First-principles data

Formula  Space group  Case  Functional  Remark  Principal ¹¹⁵In hyperfine value (smallest in size) [MHz]  Principal ¹¹⁵In hyperfine value (middle in size) [MHz]  Principal ¹¹⁵In hyperfine value (largest in size) [MHz]
bixbyite In2O3  Ia-3  Si on In's site next to interstitial O, charge +2, spin 1/2, on the In site with 6 O at a mean 2.19 Å, about C1 symmetry, nucleus: In with 6 O at 2.07 to 2.49 Å, 3.09 Å from the atom with the most spin  HSE06  the isotropic part lacks core polarization  -21.3  -29.3  -29.7